DFT results

According to PBEsol, YAgZn2 (Fm-3m) has a volume of 17.7 Å³/atom.
According to r2SCAN, monoclinic AgBr₅Sr₂ (No. 15) has a density of 4.708 g/cm³, a mean distance to the nearest neighbour of 2.936 Å, a lattice constant a of 16.77 Å, a lattice constant b of 7.226 Å, a lattice constant c of 7.997 Å and a β of the conventional cell of 96.25 °.